First-principles data

We ran r2SCAN on H at the Σ3 (110) twist grain boundary in bcc Mo (interstitial, 1.19 solute atoms per nm²) and found that its minimum H–Mo separation is 1.95 Å, its Bader charge of the H solute is -0.49 e and its expansion normal to the boundary relative to the clean boundary is 0.02 Å.